Simulation summary

the reaction MoCl5* + SiI3* → MoCl4* + SiClI3* on Si-terminated hexagonal MoSi2(10-11) was studied in harmonic transition-state theory on optB88-vdW//rev-vdW-DF2 (remark: the same calculation in rev-vdW-DF2 missed its lab check on barriers; the surface itself rearranges; an adsorbate has partly split; the path may rise further; a much lower path may exist; only an estimate, as no saddle converged), where its log₁₀(k<sub>1</sub>/s⁻¹), forward step, per site with θ = 1 for each adsorbed reactant, T = 200 °C equals -3.3, its log₁₀(k<sub>1</sub>/s⁻¹), forward step, per site with θ = 1 for each adsorbed reactant, T = 300 °C equals -0.4 and its log₁₀(k<sub>1</sub>/s⁻¹), forward step, per site with θ = 1 for each adsorbed reactant, T = 400 °C equals 1.5.

Within HSE06 ΔSCF on r2SCAN geometries, an In atom (with a share of the trapped electrons; neighbours O at 2.12, 2.18, 2.19, 2.22 and 2.29 Å; nearest metal In at 3.07 Å; 2.4 Å from the defect) at an O vacancy (charge 0; the missing O was bonded to 4 In; nearest metals In at 1.7 Å, In at 2.2 Å, In at 2.4 Å, In at 2.8 Å and In at 3.3 Å) in amorphous indium-gallium oxide (3:1 In:Ga) (remark: not checked against measurements; a learned potential made the glass; it may ionize in a larger cell) is found to have a ΔE<sub>B</sub>(In 3d) with respect to the pristine-film In average of -0.39 eV.

Within DD-RSH-CAM, the Gd<sub>Al</sub> defect in InAl<sub>3</sub>As<sub>4</sub> (P-43m, cubic) (an ordered alloy) is found to have a d<sub>min</sub>(Gd–As), q = 0 of 2.78 angstrom and a Δr(Gd) from the lattice site, q = 0 of 0.04 angstrom.

A nearest-neighbor P<sub>N</sub>–V<sub>N</sub> pair in gallium nitride (charge 0, Cs symmetry) was studied in RPBE at r2SCAN's lattice, where its mean separation of the defect's phosphorus atom from 4 neighbouring gallium atoms equals 2.231 angstrom.

Hf on Al's site next to interstitial H in wurtzite AlN (P63mc) (charge 0, Cs symmetry, local vibrational mode: the highest of 3, mainly a stretch of Hf-H) was studied in DFT (r2SCAN), where its proportion of the vibrational mode's kinetic energy localised on the hydrogen of the defect equals 0.99 and its vibration angle of the defect's H atom with respect to the c-axis equals 76 °.

the reaction TaCp(NH)(CO)* → TaCp(NH)* + CO* on N-terminated ε-TaN(10-11) was studied in harmonic transition-state theory on r2SCAN+rVV10//rev-vdW-DF2 (remark: the same calculation in rev-vdW-DF2 missed its lab check on barriers), where its base-10 logarithm of the forward reaction rate constant in s⁻¹ at 200 °C equals 0.2, its base-10 logarithm of the forward reaction rate constant in s⁻¹ at 300 °C equals 2.5, its base-10 logarithm of the forward reaction rate constant in s⁻¹ at 400 °C equals 4.2 and its log10 k<sub>b</sub> (s⁻¹ per site, unit coverages) at 300 °C equals 6.5.

Within harmonic transition-state theory on rev-vdW-DF2, the reaction SiH2Cl2* → SiH2Cl* + Cl* on Si-terminated NbSi2(10-12) precovered with 3.9 N(CH3)2 per nm² (1.53 nm² cell) (remark: this method missed its lab check on clean surfaces' barriers; an adsorbed state may be short-lived; it may split as it lands; the barrier may be far too high, as the path may not begin at the reactant's lowest pose; the layer rearranges into a higher form than its reference, and a lower one may exist; getting through the layer probably has a higher barrier; the saddle is mainly another motion than the bond's breaking; further bonds break past the saddle) is found to have a base-10 logarithm of the forward reaction rate constant in s⁻¹ at 200 °C of 8.0, a base-10 logarithm of the forward reaction rate constant in s⁻¹ at 300 °C of 8.7 and a base-10 logarithm of the forward reaction rate constant in s⁻¹ at 400 °C of 9.1.

Within DFT (r2SCAN), the Si dangling bond backed by Si_2O, with added OH, in the interface region of HfSiO<sub>4</sub> on a Si(001) substrate (0.7 Å into the Si from interface 1, the upper (001) face of Si against HfSiO4) (remark: one site in one model; the site was built around H, so may be tight; a lower structure may be missing; not checked against measurements) is found to have a binding energy with respect to a gas-phase OH radical, positive when bound, with charge q = 0 before and after of 5.02 eV, an energy released on binding a free OH radical, E<sub>F</sub> at the VBM of Si of 4.98 eV, a binding energy (positive if bound) relative to a free OH radical, Fermi level at mid-gap of Si of 5.02 eV and an energy released on binding a free OH radical, Fermi level at the conduction band minimum of Si of 5.02 eV.

Sb_n (n = 5) on O-precovered Ru(0001) (¼ ML O in hcp hollows, 2×2 periodicity) (lowest form found, unreacted with the surface) was studied in DFT (PBEsol) (remark: the same calculation in r2SCAN+rVV10 missed its lab check; rests on an intact structure that is metastable against reacting with the surface), where its E<sub>frag</sub> (3 + 2 atoms, fragments adsorbed) equals -0.80 eV.

the dissociative (e,2e) reaction of gas-phase WCl<sub>5</sub>(NiPr<sub>2</sub>) leading to neutral WCl<sub>4</sub>(NiPr<sub>2</sub>) and the Cl⁺ ion was studied in r2SCAN-D4//ωB97X-D3(BJ) (remark: not checked against measurements), where its thermodynamic threshold energy at 0 K equals 15.24 eV.

The reaction Zn-O + NH3 → Zn-NH2 + H-O of one molecule with one Zn-O bond in vitreous InGaZnO<sub>4</sub> (at one 1.97 Å bond picked as typical, with the attacked Zn bonded to 5 O, and the leaving O to 1 Zn and 3 In at angles of 92°, 115° and 139° to the bond) was studied in r2SCAN+rVV10 (remark: a learned potential made the glass; other bonds change too), where its zero-point shift in the energy of the molecular precursor state at the bond (free gas and empty glass as reference) equals 0.15 eV.

Within RPBE//r2SCAN+rVV10, the reaction O-WF5* + AcOH → O-WF4(OAc)* + HF (co-reactant's ligand exchange; following O-H* + WF6 → O-WF5* + HF; the grafted W is bonded to one O of the surface) on α-cristobalite SiO<sub>2</sub>(101) slab with 4.9 single Si–OH groups per square nanometer of surface (1.63 nm² cell) (remark: r2SCAN+rVV10 missed its lab check on barriers; a lower path may exist) is found to have a reaction barrier with respect to the adsorbed initial state of 1.34 eV, an E<sub>TS</sub> relative to the separated reactants of 1.09 eV, a reverse activation barrier E<sub>a</sub>,r with respect to the adsorbed products of 0.48 eV and a largest energy rise from any state to any later state along the reaction coordinate, including product desorption of 1.34 eV.

Within r2SCAN+rVV10, the reaction OH(surface) + 1/2 F2(g) → F(surface) + 1/2 O2(g) + 1/2 H2(g) on Si(111), with one OH on each top Si atom, after replacing 5.2 OH per nm² by F (1.15 nm² cell) (remark: this method missed its lab check on metals) is found to have a mean ΔE<sub>rxn</sub> from zero up to this coverage of -0.65 eV.

Interstitial Ti in zinc-blende BP (F-43m) (charge +1, 3 unpaired electrons, no free-carrier scattering) was studied in HSE06 (partly with r2SCAN force constants) + T-matrix and Boltzmann transport (remark: the same calculation in r2SCAN missed its lab check on dopants that give free carriers; leaves out scattering by the defect's spin or reorientation), where its lattice contribution to the thermal conductivity at 300 K with 1 × 10¹⁷ defects per cm³ equals 534 W/(m K), its phonon thermal conductivity at 300 K and a defect density of 1 × 10¹⁸ cm⁻³ equals 518 W/(m K), its lattice thermal conductivity at 300 K for a defect concentration of 1 × 10¹⁹ cm⁻³ equals 415 W/(m K), its k<sub>ph</sub> (300 K, defect conc. 1e20 cm⁻³) equals 199 W/(m K) and its phonon thermal conductivity at 300 K and a defect density of 1 × 10²¹ cm⁻³ equals 70.0 W/(m K).

Migration of the rhodium interstitial in tungsten (Pm-3n, cubic) was studied in optB86b-vdW on r2SCAN geometries (remark: the same calculation in r2SCAN missed its lab check), where its highest saddle-point energy relative to the substitutional solute equals 6.95 eV.

Mn at the Co site of the Σ3 (112) symmetric tilt grain boundary about [1-10] in fluorite CoSi<sub>2</sub> (0.96 solute atoms per nm²) was studied in r2SCAN + Landauer transport (remark: this method missed its lab check on pure metals' clean boundaries; what a magnetic solute adds depends strongly on the functional; may not be converged), where its spin-up specific resistance equals 3.82 fΩ m² and its spin-down resistance-area product equals 3.70 fΩ m².